{"formula": "β-silicon nitride", "case": "Ti_Si-P_Si, charge -2, spin 1/2, about C1 symmetry, nucleus: Ti with 4 N at 1.93 to 1.99 Å, part of the defect and with the most spin", "xc": "HSE06", "remark": "transition-metal guests' couplings missed their lab check; much of the isotropic part may be the PAW potential's error; the orbital term is left out, and may be large", "⁴⁷Ti hyperfine matrix eigenvalue with the smallest absolute value [MHz]": 2.67, "intermediate-magnitude principal value of the ⁴⁷Ti hyperfine tensor [MHz]": 47.2, "principal titanium-47 hyperfine parameter of greatest magnitude [MHz]": 49.5, "core-polarization contribution to the ⁴⁷Ti isotropic hyperfine coupling [MHz]": 53.3}
{"formula": "amorphous-phase Ga₂O₃", "case": "O atom (neighbours Ga at 1.84 Å (which has 5 O), Ga at 1.93 Å (5 O), Ga at 1.94 Å (5 O)), quenched structure 5, no defects, broadening of 1 eV, energy axis shifted so the ZnO peak matches experiment", "xc": "LAK with a full core hole on r2SCAN geometries", "remark": "not checked against measurements; a learned potential made the glass", "X-ray absorption cross-section σ at O K-edge peak 1 of 4 [Mb]": 1.06, "oxygen K-edge photoabsorption cross section at peak 2 of 4 [Mb]": 0.62, "maximum cross-section of the 3rd of 4 peaks in the O K-edge absorption spectrum [Mb]": 0.72, "σ_abs at the 4th of 4 O K-edge maxima [Mb]": 0.62}
{"formula": "aluminum nitride", "case": "Y_Al-C_N, charge 0, spin 1/2, about C3v symmetry, nucleus: Al with 4 N at 1.90 to 1.92 Å, 2.73 Å from the atom with the most spin", "xc": "HSE06", "quadrupole coupling constant CQ(²⁷Al) [MHz]": 2.96, "asymmetry of the EFG tensor": 0.00, "Voronoi atomic spin population ρ [electrons]": 0.006, "s-orbital spin population in the atom's PAW sphere [electrons]": -0.001, "p-orbital spin population in the atom's PAW sphere [electrons]": -0.003, "d contribution to the site's PAW-sphere spin magnetisation [electrons]": 0.002}
{"formula": "non-crystalline Ga-Zn oxide of metal composition Ga:Zn = 2:1", "case": "Zn atom (neighbours O at 1.91, 1.93, 1.99 and 2.05 Å; nearest metal Zn at 2.97 Å; 2.57 Å from the defect) at interstitial H (charge +1; as a hydroxyl; nearest metals Ga at 2.4 Å, Ga at 2.6 Å, Zn at 2.6 Å, Ga at 2.6 Å and Zn at 3.2 Å)", "xc": "r2SCAN", "remark": "such values missed their lab check; a learned potential made the glass", "zinc-67 quadrupolar coupling C_Q [MHz]": 10.8, "asymmetry ηQ of the quadrupole coupling tensor": 0.21}
{"formula": "monoclinic hafnia", "sg": "P2₁/c", "case": "Liᵢ-Ti_Hf, charge 0, spin 1/2, about C1 symmetry, nucleus: O with 1 Li at 2.07 Å, 3 Hf at 2.17 to 2.25 Å and 1 Ti at 2.24 Å, 2.24 Å from the atom with the most spin", "xc": "HSE06", "¹⁷O HFC principal value Aii (lowest in magnitude) [MHz]": -1.90, "intermediate-magnitude principal value of the ¹⁷O hyperfine tensor [MHz]": 3.61, "¹⁷O principal hyperfine coupling constant (largest in magnitude) [MHz]": 4.13, "core contribution to the ¹⁷O Fermi contact term [MHz]": 0.39}
{"formula": "gaseous ScCl3(NCMe)⁻", "case": "doublet, rearranged, anion of: (acetonitrile)trichloroscandium", "xc": "ωB97X-D3(BJ)", "net atomic charge of scandium in the Hirshfeld scheme [e]": 0.37, "Hirshfeld net atomic charge on each chlorine [e]": -0.36, "unpaired spin population on scandium from Hirshfeld analysis": 0.22, "Hirshfeld spin density on each chlorine atom": 0.01}
{"formula": "N3 Ta4", "sg": "I4/mmm", "case": "titanium interstitial migration, vacancy-ordered B1 superstructure", "xc": "r2SCAN", "remark": "not checked against measurements; the ideal crystal is unstable in this method", "in-plane migration barrier, (001) plane [eV]": 2.62, "Em (3D) [eV]": 2.64, "transition-state solution energy of Ti, highest saddle, vs. elemental bulk Ti [eV]": 9.50}
{"formula": "Al1 C1 Ti2", "sg": "P6₃/mmc", "case": "(101̄0) slab, MAX-phase structure, 15.9 Å slab, relaxed in the 1×1 cell, a corrugated cut whose sides interlock by 0.88 Å, with Al outermost on both sides, for the C atom 1.28 Å below the outermost atom", "xc": "r2SCAN", "remark": "r2SCAN probably overstates the clean faces' magnetism", "outward displacement from the ideal bulk position [Å]": 0.07, "in-plane shift Δr∥ from the bulk lattice site [Å]": 0.06, "net Bader charge [e]": -1.93, "shortest C-Ti interatomic distance [Å]": 2.063}
{"formula": "near-interface V_O–H defect in the m-HfO₂(001)/a-SiO₂ stack", "case": "located in the monoclinic-phase HfO₂, 0.2 Å off interface #1", "xc": "r2SCAN", "remark": "one site in one model; the defect moves or rebonds away from this site; the passivant doesn't stay bonded at the defect; includes a wider rearrangement of the stack; its depth differs with its charge; not checked against measurements", "passivation reaction energy (negative if exothermic) exchanging atoms with H2 molecules (Fermi level at mid-gap of monoclinic HfO2) [eV]": -0.45}
{"formula": "magnesium oxide", "case": "V_Mg-N_O, charge +1, spin 1, about Cs symmetry, nucleus: Mg with 5 O at 1.94 to 2.16 Å and 1 N at 2.17 Å, 2.17 Å from the atom with the most spin", "xc": "PBEsol on HSE06 geometries", "remark": "the isotropic part lacks core polarization", "A_iso(²⁵Mg) [MHz]": 0.20, "b(²⁵Mg) = (A∥ − a)/2 [MHz]": -0.48}
{"formula": "wurtzite GaN with Be on 16.7% of the cation sites and Ge on 16.7% of the cation sites", "case": "stress-free, one quasi-random Ga32Be8Ge8N48 cell, single domain", "xc": "r2SCAN+rVV10", "remark": "not checked against measurements", "piezoelectric constant e33 [C/m²]": 0.61, "piezoelectric constant e31 [C/m²]": -0.32, "piezoelectric constant e15 [C/m²]": -0.22, "effective piezoelectric stress coefficient e31,f of a clamped film [C/m²]": -0.45}
{"formula": "MgZn3Se4", "sg": "P-43m", "case": "interstitial Ni, an ordered alloy", "xc": "DD-RSH-CAM", "Ni–Se nearest-neighbour bond length for charge +2 [Å]": 2.46, "Ni–Se nearest-neighbour bond length for charge +1 [Å]": 2.46}
{"formula": "a-InGaZnO₄ (low density, 5.53 g/cc)", "case": "O atom (bonded to 1 In, 1 Ga and 1 Zn; 2.65 Å from the defect) at two interstitial H from a split H2 (charge 0; as one H on metal and a hydroxyl; the metals nearest to either H are Zn at 1.6 Å, Ga at 2.4 Å, Zn at 2.5 Å, Ga at 2.6 Å and Zn at 2.7 Å)", "xc": "r2SCAN", "remark": "such values missed their lab check; a learned potential made the glass", "¹⁷O QCC (C_Q) [MHz]": -4.36, "asymmetry ηQ of the quadrupole coupling tensor": 0.79}
{"formula": "non-crystalline Ga-Zn oxide of metal composition Ga:Zn = 1:2", "case": "Ga atom (bonded to 4 O; 3.98 Å from the defect) at interstitial H (charge -1; as H on metal; nearest metals Zn at 1.6 Å, Zn at 1.7 Å, Zn at 2.9 Å, Zn at 3.1 Å and Ga at 3.2 Å)", "xc": "r2SCAN", "remark": "such values missed their lab check; a learned potential made the glass; usually not the lowest form at this charge", "⁷¹Ga C_Q [MHz]": 26.2, "asymmetry ηQ of the quadrupole coupling tensor": 0.37}
{"formula": "single Pt adatom at an A step (with a square microfacet) of Ag(111)", "xc": "transition-state theory on r2SCAN+rVV10", "remark": "this method missed its lab check on barriers; the adatom is metastable, as it's lower once it enters or rearranges the surface", "step-edge diffusion hop rate per path along the lower side of the step at 25 °C [s⁻¹]": 380, "step-edge diffusion hop rate per path along the lower side of the step at 100 °C [s⁻¹]": 36000, "step-edge diffusion hop rate per path along the lower side of the step at 250 °C [s⁻¹]": 6.4e+06, "step-edge diffusion hop rate per path along the lower side of the step at 400 °C [s⁻¹]": 1.1e+08}
{"formula": "silicon carbide", "sg": "P6₃mc", "case": "Si PKA, 4H phase, one MD run in a 192-atom cell at 0 K, primary knock-on atom at one of the nonequivalent lattice sites with 4 carbon neighbours, launched with 61.6 eV roughly 3° from [0001] and 3° from head-on with a bonded atom, its line of flight missing the carbon atom 1.9 Å ahead by 0.1 Å", "xc": "r2SCAN", "remark": "not checked against measurements", "highest potential energy of any trajectory frame, referenced to the ideal crystal [eV]": 46.61}
{"formula": "gas-phase formation of Ti(CH₃)Cl₂I and HCl from Ti(CH₃)Cl₃ and HI by protonolysis", "xc": "ωB97X-D3(BJ)", "bond length r(Ti–Cl) (reactant 1, reacting bond) [Å]": 2.17, "MBO of the reacting Ti–Cl bond in reactant 1": 1.15, "q_Hirshfeld(Ti) in the first reactant [e]": 0.45, "H–I interatomic distance for the bond undergoing reaction in the second reactant [Å]": 1.61, "second-reactant Mayer bond order for the H–I bond that undergoes reaction": 0.99}
{"formula": "gallium arsenide", "case": "Si_As-Si_As, charge -1, spin 1/2, about C2v symmetry, nucleus: As with 4 Ga at 2.45 to 2.46 Å, 8.05 Å from the atom with the most spin, mean of 2 alike", "xc": "r2SCAN on HSE06 geometries", "remark": "probably depends on the cell's size", "arsenic-75 quadrupolar coupling constant CQ [MHz]": 7.92, "Voronoi atomic spin population ρ [electrons]": 0.020}
{"formula": "SiO2 on Si(001) (model 3)", "case": "Si vacancy with added H (charge 0; spin moment 1 μB; 3.0 Å into the Si from the interface; nearest its centre are H at 0.6 Å, Si at 1.8 Å and Si at 2.1 Å) in a stack", "xc": "PBEsol on HSE06 geometries", "remark": "atoms' shifts narrowly missed their lab check; one small model of the interface; atoms move off their sites", "defect-induced chemical shift of the silicon 2p binding energy (initial state, one atom, higher-valued of 2 environments at 3.9 Å from the defect centre) [eV]": 0.18, "initial-state O 1s BE with the defect minus that without it, for one atom 4.1 Å from the defect center [eV]": 0.07, "initial-state Si 2p BE with the defect minus that without it, for one atom 4.1 Å from the defect center [eV]": 0.17, "initial-state Si 2p BE with the defect minus that without it, for one atom 4.2 Å from the defect center [eV]": -0.11, "initial-state Si 2p BE with the defect minus that without it, for one atom 4.5 Å from the defect center [eV]": -0.09}
{"formula": "Mo(110) with no preadsorbed species", "case": "band of the bend of CH bonded to two C and two Mo (mixed with the C-C stretch of CH bonded to two C and two Mo; the 6th highest in wavenumber of 7 such; 4 modes per cell) at the reacting site before the step C5H5* + H* → CpH (earlier: CpH dissociates at a bond to H), 1.1 nm² surface cell", "xc": "r2SCAN+rVV10", "weight of the assigned motion in the band [%]": 58}
{"formula": "non-crystalline In-Ga oxide of metal composition In:Ga = 1:5", "case": "Ga atom (neighbours O at 1.86, 1.89 and 1.90 Å; H at 1.54 Å; nearest metal Ga at 3.09 Å; 1.54 Å from the defect) at an O vacancy holding one H (charge -1; as H on metal; the missing O was bonded to 3 Ga; nearest metals Ga at 1.7 Å, Ga at 1.8 Å, Ga at 2.2 Å, In at 3.2 Å and Ga at 3.4 Å)", "xc": "LAK ΔSCF on r2SCAN geometries", "remark": "not checked against measurements; a learned potential made the glass; metals trap two of the electrons, and in HSE06 such forms are almost never as stable as charge +1; without the cell's charged background, about 0.2 eV higher per unit of positive charge", "Ga 2p XPS binding energy shift vs. the mean over Ga atoms in the defect-free film [eV]": 0.22}
{"formula": "the gas-phase protolysis TaF4I + HI → TaF3I2 + HF", "xc": "transition-state theory with Eckart tunneling on ωB97M-V//ωB97X-D3(BJ)", "remark": "this method missed its lab check on rates", "log10 of the high-pressure-limit rate constant (cm³ molecule⁻¹ s⁻¹) at 100 °C": -19.7, "log10 of the high-pressure-limit rate constant (cm³ molecule⁻¹ s⁻¹) at 200 °C": -18.5, "log10 of the high-pressure-limit rate constant (cm³ molecule⁻¹ s⁻¹) at 300 °C": -17.6, "log10 of the high-pressure-limit rate constant (cm³ molecule⁻¹ s⁻¹) at 400 °C": -17.0}
{"formula": "amorphous Ga-Zn oxide (Ga:Zn = 5:1)", "case": "Ga atom (neighbours O at 1.82, 1.83, 1.86 and 1.89 Å; nearest metal Ga at 2.90 Å; 4.24 Å from the defect) at an O vacancy with one H 2.5 Å away (charge 0; as H on metal; the missing O was bonded to 2 Ga and 1 Zn; the metals nearest to the vacant site are Ga at 1.7 Å, Ga at 1.8 Å, Zn at 2.4 Å, Ga at 2.9 Å and Ga at 3.1 Å)", "xc": "LAK on r2SCAN geometries", "remark": "not checked against measurements; a learned potential made the glass; the isotropic part lacks core polarization; this form is never the stable one in HSE06", "⁶⁹Ga isotropic HFC constant [MHz]": 20.8, "smallest-magnitude ⁶⁹Ga A-tensor principal value [MHz]": 18.7, "principal value of A(⁶⁹Ga) with the second-largest magnitude [MHz]": 19.2, "principal value of A(⁶⁹Ga) with the largest magnitude [MHz]": 24.5}
{"formula": "ordered Mg₀.₇₅Cd₀.₂₅Te", "sg": "P4̄3m", "case": "La_Cd center, chemically ordered alloy, elemental reservoirs (Δμi = 0 for all species)", "xc": "rev-vdW-DF2 with HSE06 band edges", "remark": "not checked against measurements", "formation energy with the Fermi level at midgap [eV]": -1.33, "thermodynamically stable charge state at EF = E_VBM + Eg/2 [e]": 1}